{"formula": "the second transition state in the aqueous oxidation of the Si-Si bond of SiF3-SiH2SiH3 (a cluster model of silicon) by peracetic acid", "case": "3 further explicit waters, etchant at 1 mol/L, multistep oxidation; at this point: 2 Si-O bonds form, Si-Si breaks and O-O breaks", "xc": "B3LYP-D4/C-PCM", "Si–Si(leaving group) distance [angstrom]": 2.422, "magnitude of the imaginary vibrational frequency [cm⁻¹]": 428, "silicon–oxygen separation along the forming bond [angstrom]": 2.833, "entering group–reaction centre–leaving group angle [degrees]": 106}